Calculated properties

crystal & space group & method & result \\
\hline
S$_{2}$Ta & Fmm2, no. 42 & r2SCAN+rVV10 & nearest neighbours (Ta–S) 2.47 Å \\
B$_{2}$Cs$_{2}$Li$_{2}$O$_{15}$P$_{4}$ & P-1, no. 2 & r2SCAN shifted to the HSE06 gap & onset of direct absorption at 1 per μm 8.34 eV; calculated onset above band gap 1.00 eV; onset of direct absorption at 10 per μm 9.17 eV; direct absorption at 589 nm 0.00 per μm; efficiency of an ideal solar cell 0.5 μm thick by direct absorption 0.0 % \\
C$_{6}$H$_{12}$N$_{5}$NaO$_{5}$ & P-1, no. 2 & r2SCAN+rVV10 & electrons per atom (filled shells, C 2p) 2.8; band centre from the valence band top (filled shells, C 2p) -5.41 eV; electrons per atom (filled shells, O 2p) 5.0; band centre from the valence band top (filled shells, O 2p) -3.70 eV; electrons per atom (filled shells, N 2p) 3.2; band centre from the valence band top (filled shells, N 2p) -4.34 eV \\
CuRh$_{2}$Si & Fm-3m, no. 225 & r2SCAN & interband ε2 (3 eV) 11; interband ε2 (5 eV) 5.8 \\